According to transition-state theory on ωB97M-V//r2SCAN+rVV10, the reaction MoH2(C5H5)* + H2 → MoH3* + CpH on methylated amorphous SiO2 (a model of SiOCH), with 2.8 Si-CH3 and 1.4 OH per nm², carrying the product of O-H* + MoCp2H2 → O-MoH2(C5H5)* + CpH (1.45 nm² cell, gas at 10 Pa) (remark: not checked against measurements; a higher saddle may lie on the way; an unconfirmed saddle; one patch of a glass that a learned potential made; the slab may have a lower form) has an Arrhenius activation energy for reaction from the adsorbed state (250 °C) of 0.99 eV, a log10 of the forward rate constant from the adsorbed state (s⁻¹) at 250 °C of 3.0 and a decadic logarithm of the reaction probability per incident molecule at 250 °C of -26.4.

At the transition-state theory on r2SCAN+rVV10 level, the reaction MoO2(acac)2 → C10H13MoO6* + H* (by C-H scission; MoO2(acac)2 = bis(acetylacetonato)dioxomolybdenum) on clean ruthenium (0001) surface (1.57 nm² cell, gas at 10 Pa) (remark: this method missed its lab check on sticking probabilities; a structure isn't fully relaxed) shows a log10(k_rev/s⁻¹) at 250 °C of 4.2 and a decadic logarithm of the reaction probability per incident molecule at 250 °C of 0.0.

At the rev-vdW-DF2//r2SCAN+rVV10 level, HfCl4 adsorbed on a full inhibitor layer of butanethiol (bound by BuSH → C4H9S* + ½ H2; 5.6 per nm²), less one molecule per cell, on bare Cu(110) (1.08 nm² cell) (remark: not checked against measurements) shows a molecular adsorption energy (negative if bound) of -0.41 eV.

At the RPBE//r2SCAN+rVV10 level, an inhibitor layer of aniline (bound by aniline → C6H6N* + ½ H2) on clean rhodium (111) surface (0.99 nm² cell) (remark: r2SCAN+rVV10 missed its lab check on layers' densities and losses; its electronic state is in doubt) shows a maximum coverage before sites run out or added molecules gain over 2.0 eV less than the first of 4.0 molecules per nm².